DFT results

According to r2SCAN+rVV10, C₁₃H₁₂N₄O₉S (P-1) has a mean atomic volume of 9.5 Å^3/atom.

According to r²SCAN, LaPtGa₆ (P4/mmm) has a mean atomic volume of 19.0 Å^3/atom.